Simulation summary

Compound, Space group, System, Method, Remark, Result
m-zirconium oxide, -, "N–Ge complex (N(O)–Ge(Zr)), charge 0, spin 1/2, on the O site with 3 Zr at a mean 2.09 Å, about C1 symmetry, nucleus: Ge with 5 O at 1.86 to 2.07 Å and 1 N at 1.93 Å, part of the defect, 1.93 Å from the atom with the most spin", PBEsol on HSE06 geometries, this charge is never the stable one, ⁷³Ge NQCC (eQV_zz/h) 14.5 MHz; Voronoi atomic spin population ρ -0.005 electrons
alpha-quartz germanium oxide, "P3121, trigonal", "N–N complex (N(O)–N(O)), charge +1, spin 1/2, about C1 symmetry, nucleus: Ge with 3 O at 1.71 to 1.74 Å and 1 N at 1.92 Å, 2.72 Å from the atom with the most spin", HSE06, -, ⁷³Ge NQCC (eQV_zz/h) -37.2 MHz; quadrupole asymmetry parameter 0.11; Voronoi atomic spin population ρ 0.002 electrons; local s-channel spin population (PAW-sphere projection) -0.002 electrons; PAW-sphere p spin population of the atom -0.004 electrons; atomic d spin population ρ_d (PAW sphere) 0.003 electrons
α-aluminium oxide, "R-3c, rhombohedral", "N–Ge complex (N(O)–Ge(Al)), charge +1, spin 1/2, about C1 symmetry, nucleus: Ge with 1 N at 1.85 Å and 5 O at 1.85 to 1.99 Å, part of the defect, 1.85 Å from the atom with the most spin", r²SCAN on HSE06 geometries, -, ⁷³Ge NQCC (eQV_zz/h) 34.3 MHz; Voronoi atomic spin population ρ -0.004 electrons